Computed values

## Ga4PN3 [P-43m, cubic], with the lattice vectors of Al4PN3
PBEsol results
mean distance to the nearest neighbour: 1.994 Å
mean distance from the Ga site to its 4 nearest neighbours: 2.021 Å

## HfSnS4 [Cmmm, orthorhombic], (001) in-plane biaxial strain of -2.4%, no out-of-plane cell relaxation
r²SCAN results
mean distance to the nearest neighbour: 2.486 Å
shortest distance from S to its first shell of neighbours: 2.484 Å
longest distance from S to its first shell of neighbours: 2.571 Å

## cubic Cs3AlF6, +2% strain along [111], no Poisson relaxation
PBEsol results
mean distance to the nearest neighbour: 2.218 Å
shortest distance from Cs to its first shell of neighbours: 2.810 Å
longest distance from Cs to its first shell of neighbours: 3.409 Å

## NiTe, 2D sheet, isotropic in-plane strain of +1.2%
PBE results
mean distance to the nearest neighbour: 2.511 Å
height between the outermost atoms: 3.592 Å
shortest distance from Te to its first shell of neighbours: 2.511 Å
longest distance from Te to its first shell of neighbours: 2.513 Å

## Sc2MgTl [Fm-3m], on the lattice of Li2MgTl
PBEsol results
mean distance to the nearest neighbour: 2.884 Å
mean distance from the Sc site to its 8 nearest neighbours: 2.884 Å

## SiO2 [P1, triclinic], (001) in-plane biaxial strain of +2%, no out-of-plane cell relaxation
PBEsol results
mean distance to the nearest neighbour: 1.629 Å
shortest distance from O to its first shell of neighbours: 1.617 Å
longest distance from O to its first shell of neighbours: 1.652 Å

## NaLaHfSnO6 [I-4, tetragonal], +1.6% strain along [110], no Poisson relaxation
r²SCAN results
mean distance to the nearest neighbour: 2.155 Å
shortest distance from La to its first shell of neighbours: 2.474 Å
longest distance from La to its first shell of neighbours: 2.477 Å

## Hf2VTiSi4 [Pm], on the lattice of Hf2ZrTiSi4
PBEsol results
mean distance to the nearest neighbour: 2.548 Å
mean distance from the V site to its 7 nearest neighbours: 2.688 Å